Calculated properties

Task: estimate the r2SCAN meta-GGA result for RaAcAu3Pb (space group P3m1, trigonal).
Answer: crystallographic density Dx 11.43 g/cm^3, signed distance to the hull of all other phases (positive above) 12 meV/atom, cohesive energy Ec 3.80 eV atom⁻¹ and D(EF) 0.45 per eV per atom

Q: What does r²SCAN+rVV10 give for cesium iodate (CsIO3) (space group Pm-3m, cubic)?
A: The crystallographic density Dx is 6.57 g/cm^3, the signed distance to the hull of all other phases (positive above) is 373 meV/atom, the cohesive energy Ec is 2.87 eV atom⁻¹ and the D(EF) is 0.05 per eV per atom.
As measured, CsIO3 (phase not stated) has a density of 4.85 g/cm³ (298 K).

Task: estimate the r2SCAN meta-GGA result for La2CF (space group P-3m1, trigonal).
Answer: crystallographic density Dx 5.75 g/cm^3, cohesive energy Ec 5.74 eV atom⁻¹ and D(EF) 0.424 per eV per atom

Q: What does r2SCAN meta-GGA give for Tc3B4C (space group P-6m2, hexagonal)?
A: The crystallographic density Dx is 7.88 g/cm^3, the signed distance to the hull of all other phases (positive above) is 81 meV/atom, the cohesive energy Ec is 6.70 eV atom⁻¹ and the D(EF) is 0.29 per eV per atom.

Q: What does r2SCAN meta-GGA give for YAc2ScO6 (space group R3, rhombohedral)?
A: The crystallographic density Dx is 7.55 g/cm^3, the signed distance to the hull of all other phases (positive above) is 35 meV/atom and the cohesive energy Ec is 6.98 eV atom⁻¹.

Q: What does r²SCAN+rVV10 give for K2AgSbBr6 (space group Fm-3m, cubic)?
A: The crystallographic density Dx is 3.88 g/cm^3, the signed distance to the hull of all other phases (positive above) is 57 meV/atom and the cohesive energy Ec is 2.78 eV atom⁻¹.

Task: estimate the r2SCAN meta-GGA result for Tl3NbO4 (space group P-3, trigonal).
Answer: crystallographic density Dx 6.52 g/cm^3, signed distance to the hull of all other phases (positive above) 10 meV/atom and cohesive energy Ec 4.71 eV atom⁻¹

Q: What does r2SCAN meta-GGA give for B-type holmium oxide?
A: The crystallographic density Dx is 9.36 g/cm^3 and the signed distance to the hull of all other phases (positive above) is 30 meV/atom.
Experimentally, Ho2O3 (hexagonal) has a density of 8.252 g/cm³.

Task: estimate the DFT (PBEsol) result for CaZnC3 (space group P6/mmm, hexagonal).
Answer: crystallographic density Dx 3.46 g/cm^3 and D(EF) 0.42 per eV per atom

Q: What does rev-vdW-DF2 give for CuAsTe (space group P21/c)?
A: The crystallographic density Dx is 6.06 g/cm^3 and the D(EF) is 0.223 per eV per atom.

Q: What does r2SCAN meta-GGA give for Zr7B10N2 (space group P-3m1, trigonal)?
A: The crystallographic density Dx is 6.29 g/cm^3, the signed distance to the hull of all other phases (positive above) is 74 meV/atom, the cohesive energy Ec is 7.03 eV atom⁻¹ and the D(EF) is 0.20 per eV per atom.

Task: estimate the r²SCAN+rVV10 result for chromium(III) sulfide (Cr2S3) (space group Immm, orthorhombic).
Answer: crystallographic density Dx 3.78 g/cm^3 and cohesive energy Ec 4.32 eV atom⁻¹
Experiment gives Cr2S3 (phase not stated) a density of 3.8 g/cm³ and a cohesive energy of 4.05 eV per atom (heats of formation).

Q: What does r2SCAN meta-GGA give for CaMg2GaN3 (space group R3m)?
A: The crystallographic density Dx is 3.78 g/cm^3 and the cohesive energy Ec is 4.09 eV atom⁻¹.

Q: What does r2SCAN meta-GGA give for MgAuGa4 (space group I4/mcm)?
A: The crystallographic density Dx is 7.52 g/cm^3, the signed distance to the hull of all other phases (positive above) is 95 meV/atom, the cohesive energy Ec is 2.88 eV atom⁻¹ and the D(EF) is 0.30 per eV per atom.

Task: estimate the r²SCAN+rVV10 result for LiGe2Br5 (space group C2/c, monoclinic).
Answer: crystallographic density Dx 4.24 g/cm^3 and cohesive energy Ec 2.98 eV atom⁻¹

Task: estimate the r2SCAN meta-GGA result for CoBe2 (space group Cmcm) (no spin).
Answer: crystallographic density Dx 5.14 g/cm^3, cohesive energy Ec 4.30 eV atom⁻¹ and D(EF) 0.277 per eV per atom